Calculated properties

r²SCAN run on Sr₂UNiO₆ (No. 225) finished: ΔEf = -2.91 eV atom⁻¹